Simulation summary

r²SCAN gives the (101) facet of Au4CaSc in P4/mmm, no. 123 (film thickness 13.3 Å) a work function of 4.23 eV.

r²SCAN gives the (11-20) facet of CrMo2N4V in P-6m2, no. 187 (film thickness 4.1 Å) a work function of 4.08 eV.

HSE06+D3(BJ) predicts that a 2D sheet of NbSe5 in Cmcm, no. 63 (number of layers: 3) (remark: doubtful) has a work function of 4.34 eV.

HSE06 predicts that the (11-20) facet of B4HfTa in P6/mmm, no. 191 (film thickness 9.3 Å) has a work function of 4.96 eV.

PBEsol predicts that the (100) facet of NiTi in P21/m, no. 11 (film thickness 5.6 Å) has a work function of 3.18 eV.

r²SCAN predicts that the (11-20) facet of AuBiSn in P3m1, no. 156 (film thickness 4.2 Å) has a work function of 4.47 eV.

GAM predicts that the (11-20) surface of ScZrSnC in P63mc (5.0 Å film) has a work function of 3.21 eV.

HSE06 predicts that the (110) facet of CaLa2Zn in P4mm, no. 99 (film thickness 10.3 Å) has a work function of 2.81 eV.

PBEsol gives the (110) facet of MoTi3 in Imma, no. 74 (film thickness 4.5 Å) a work function of 4.39 eV.

GAM predicts that a (010) thin film of C2TaZr (approximately 9 Å thick, with W on the outermost Ta sites) has a work function of 3.39 eV.

r²SCAN predicts that the (110) surface of MoAl in Fd-3m (6.5 Å film) has a work function of 4.52 eV.

PBEsol gives the (001) facet of MoRh2 in Pnma, no. 62 (film thickness 4.1 Å) a work function of 4.32 eV.

r²SCAN gives the (010) facet of MnP-type SV (film thickness 6.3 Å) a work function of 4.49 eV.

r2SCAN+rVV10 predicts that the (110) surface of NbNiSn in F-43m (10.5 Å film) has a work function of 4.69 eV.

r2SCAN+SOC gives the (10-10) facet of C14 Laves phase ScTc2 in P63/mmc, no. 194 (film thickness 13.5 Å) a work function of 3.67 eV.

r²SCAN gives a (110) thin film of Pt5Ta (roughly 14 Å in thickness, a {311} face of the cubic parent, outermost platinum substituted with rhodium) a work function of 4.88 eV.

PBEsol gives the (100) facet of Cu2HfSi2 in I4/mmm, no. 139 (film thickness 7.4 Å) a work function of 4.75 eV.

rev-vdW-DF2 gives a (10-10) film of CoSn (about 10 Å thick, with Si for the outermost Sn) a work function of 5.02 eV.

HSEsol gives the (11-20) facet of Ag2PdY3 in P-3m1, no. 164 (film thickness 7.5 Å) a work function of 3.25 eV.

PBEsol predicts that the (10-11) facet of Mg3Zr2 in R-3m, no. 166 (film thickness 11.0 Å) has a work function of 3.73 eV.

BEEF-vdW gives the (11-20) facet of CoCu4Ni in P3m1, no. 156 (film thickness 7.5 Å) a work function of 4.60 eV.

HSE06 gives a (11-20) thin film of Cu4P2Sc (around 8 Å in thickness, indices relative to the ordered structure's axes, outermost Cu exchanged for Au) a work function of 5.05 eV.

PBEsol gives the (101) facet of Ba4PSn in P4/mmm, no. 123 (film thickness 18.2 Å) a work function of 1.81 eV.

r²SCAN predicts that the (100) facet of Ag2RhZr in I4/mmm, no. 139 (film thickness 7.6 Å) has a work function of 4.20 eV.